First-principles data

With DFT-r2SCAN, we obtain for tetragonal Al3 Au1 Ni2 (P4/mmm, no. 123) an EFG tensor eigenvalue V$_{zz}$ for Au of 3.59 ×10²¹ V/m², an asymmetry parameter η of the Au EFG tensor of 0.00, an Au quadrupolar coupling constant C$_Q$ (absolute value) of 47.5 MHz and a highest Au NQR frequency of 23.8 MHz. Calculations on Cs2NaHgF6 (Fm-3m) with DFT-HSE06 yield a magnitude of the largest Hg magnetic moment within atomic spheres of 0.34 μ_B and a magnitude of the largest F magnetic moment within atomic spheres of 0.12 μ_B. Calculations on hexagonal Au1 La1 Sn1 (P6$_3$mc, no. 186) with DFT-r2SCAN yield an EFG tensor eigenvalue V$_{zz}$ for Au of 20.9 ×10²¹ V/m² and an asymmetry parameter η of the Au EFG tensor of 0.00. With r2SCAN with spin–orbit coupling, we obtain for tetragonal Au1 Pt5 V4 (P4/mmm, no. 123) a magnetic anisotropy constant K of -1.12 MJ/m³ and an anisotropy energy E$_{ani}$ of -0.26 meV per magnetic atom. Calculations on monolayer WS$_2$ on a Cu(110) electrode with r2SCAN+rVV10 yield a VL shift on addition of the two-dimensional layer of -0.048 eV. With r2SCAN with HSE06 band edges, we obtain for P on N's site in SrNH (Pnma) (in the growth that favours it most) a defect formation energy of the +3 charge state for E$_F$ at the valence band edge of -0.26 eV. With DFT-HSE06, we obtain for an O dopant on a Br site in tetragonal potassium hexabromoselenate(IV) (K$_2$SeBr$_6$) (P4/mnc, no. 128) (site 4e at 0 0 0.24) a (+/-) defect level above the top of the valence band of 0.79 eV and a (+/-) defect level below the bottom of the conduction band of 1.68 eV. Calculations on trigonal GeO$_2$(10-10) covered by trigonal TiS$_2$(0001) with r2SCAN+rVV10 with HSE06 band edges yield a valence-band offset (TiS$_2$ minus GeO$_2$) of 3.64 eV and a conduction-band offset (TiS$_2$ minus GeO$_2$) of -1.18 eV. With DFT-r2SCAN, we obtain for iridium-193 Mössbauer spectra of orthorhombic Ca7 Ir1 N6 (Ibam, no. 72) a quadrupole splitting (QS) at the Ir site of 4.69 mm/s, an EFG tensor eigenvalue V$_{zz}$ for Ir of 30.3 ×10²¹ V/m² and an asymmetry parameter η of the Ir EFG tensor of 0.15. With DFT-r2SCAN, we obtain for tetragonal Hf4 Ir3 Nb1 (I4/mmm, no. 139) an EFG tensor eigenvalue V$_{zz}$ for Hf of -6.49 ×10²¹ V/m², an asymmetry parameter η of the Hf EFG tensor of 0.35, a Hf quadrupolar coupling constant C$_Q$ (absolute value) of 529 MHz and a highest Hf NQR frequency of 112 MHz. Calculations on iridium-193 Mössbauer spectra of tetragonal Ir1 Nb3 Rh2 (P4/mmm, no. 123) with DFT-r2SCAN yield a quadrupole splitting (QS) at the Ir site of 0.77 mm/s, an EFG tensor eigenvalue V$_{zz}$ for Ir of 4.99 ×10²¹ V/m² and an asymmetry parameter η of the Ir EFG tensor of 0.00. With DFT-r2SCAN, we obtain for hexagonal Au1 Ca1 Si1 (P6$_3$/mmc, no. 194) an EFG tensor eigenvalue V$_{zz}$ for Au of 34.2 ×10²¹ V/m² and an asymmetry parameter η of the Au EFG tensor of 0.00. With DFT-r2SCAN, we obtain for orthorhombic Au2 Cu1 Ga1 (Amm2, no. 38) an EFG tensor eigenvalue V$_{zz}$ for Au of -8.39 ×10²¹ V/m², an asymmetry parameter η of the Au EFG tensor of 0.42, an Au quadrupolar coupling constant C$_Q$ (absolute value) of 111 MHz and a highest Au NQR frequency of 57.1 MHz. Calculations on tetragonal MnFeAs with r2SCAN with spin–orbit coupling yield a magnetic anisotropy constant K of -1.05 MJ/m³ and an anisotropy energy E$_{ani}$ of -0.14 meV per magnetic atom. With DFT-r2SCAN, we obtain for gold-197 Mössbauer spectra of tetragonal Au2 Cu2 Sn1 (P4/mbm, no. 127) a quadrupole splitting (QS) at the Au site of 1.19 mm/s, an EFG tensor eigenvalue V$_{zz}$ for Au of 10.2 ×10²¹ V/m² and an asymmetry parameter η of the Au EFG tensor of 0.81. Calculations on trigonal Cl6 Ti1 V1 (P-31m, no. 162) with r2SCAN+U+rVV10 shifted to the HSE06 gap yield a direct optical absorption coefficient α at λ = 589 nm of 16 per μm.